## Fe13Ge3 (Pm-3m)
r2SCAN meta-GGA results
volume: 12.0 Å^3/atom